First-principles data

- C on Si's site near the interface of nitrided SiO2 on the polar faces of 4H-SiC, 6.4 Å into the 4H-SiC from interface 2, the C face, (000-1), of 4H-SiC against nitrided SiO2, at a site bonded to 4 C: HSE (remark: one site in one model) net magnetic moment (spin only) in charge state 0 0.00 μB, nearest-neighbour distance of the C atom (C–C), q = 0 1.652 angstrom, IAO-based partial atomic charge on C at total charge 0 0.10 e
- silicon on the gallium site near the interface of Si<sub>3</sub>N<sub>4</sub> on polar-face Al<sub>0.25</sub>Ga<sub>0.75</sub>N, 1.5 Å into the Al<sub>0.25</sub>Ga<sub>0.75</sub>N from interface 2 (N-face (000-1) Al<sub>0.25</sub>Ga<sub>0.75</sub>N against Si<sub>3</sub>N<sub>4</sub>), site bonded to 4 N: HSE (remark: one site in one model) net magnetic moment (spin only) in charge state -1 0.00 μB, nearest-neighbor distance of the Si atom, to N, charge state -1 1.696 angstrom, IAO-based partial atomic charge on Si at total charge -1 1.43 e
- Rh interstitial defect in hydrogenated amorphous silicon nitride with excess Si (SiN:H, 13 at.% H), in charge state 0, mean value across supercells: r²SCAN (remark: the glass is a bond-switching model) initial-state total magnetic moment for migration 1 μB, nearest-neighbour distance of Rh in the initial state of migration 2.17 angstrom, strain energy of the glass in the initial state of migration 2.92 eV
- extra Ag atom in amorphous SiOₓ with x = 1.5, charge state -1, ground-state site in each structural model, averaged over models: r²SCAN (remark: the glass is a bond-switching model) total magnetic moment 0.0 μB